First-principles data

Crystal	Case	Theory	Remark	Principal ⁶⁷Zn hyperfine value (smallest in size) [MHz]	Principal ⁶⁷Zn hyperfine value (middle in size) [MHz]	Principal ⁶⁷Zn hyperfine value (largest in size) [MHz]
zinc monoxide	substitutional silver impurity at the zinc site neighboring a substitutional sodium impurity at the zinc site, charge -1, spin 1/2, about Cs symmetry, nucleus: Zn with 4 O at 1.92 to 1.98 Å, 3.11 Å from the atom with the most spin, mean of 2 alike	HSE06	sensitive to the k-mesh; the isotropic part lacks core polarization	-1.78	-2.00	-3.24